Crystal	Symmetry	Method	Remark	Net magnetic moment [μB per atom]
antiperovskite Lu3InN	Pm-3m	DFT-PBEsol	-	0.00
NiCo2FeSe8	P-1	r2SCAN+rVV10	-	0.33
KNiBr3	Pnma	r2SCAN+U+rVV10	-	0.00
LaOs4B4	F-43m	DFT-PBE	-	0.00
Rb2GdGaSi4O12	C2/c	DFT (r2SCAN)	the magnetic order is undecided	0.00
Be2AsI	Pmmn	r2SCAN+rVV10	-	0.00
CuBS2	P-4m2	DFT (r2SCAN)	-	0.00
Li2TiS3	C2/m	DFT-PBE	-	0.00
CsCu3S2	P-3m1	hybrid DFT (HSE06)	-	0.00
KLi2P	R-3m	r2SCAN+rVV10	-	0.00
marcasite-type ruthenium dinitride	-	DFT-PBE	-	0.00
SrPdB2O5	P1	DFT (r2SCAN)	-	0.00
Sc6Be3Si8	P-62m	DFT (r2SCAN)	-	0.00
potassium trichloride (KCl3)	Pccm	DFT (r2SCAN)	-	0.00
Cs4Ag5O10	P2/m	DFT (r2SCAN)	-	0.05
Na3NpO4	Fmmm	DFT (r2SCAN)	-	0.00
MnFeH2	P4/mmm	DFT (r2SCAN)	-	1.44
AgCl6	R-3	DFT-PBE	-	0.00
K2TcBr6	Fm-3m	DFT (r2SCAN)	-	0.00
Cs3InH6	C2/m	DFT (r2SCAN)	-	0.00
BeMoO4	P3121	DFT (r2SCAN)	-	0.00
AgCuVF8	P-1	r2SCAN+U	-	0.00
Cd2P6O17	P21/c	r2SCAN+rVV10	-	0.00
Bi2MgFeO6	R3	r2SCAN+U	-	0.00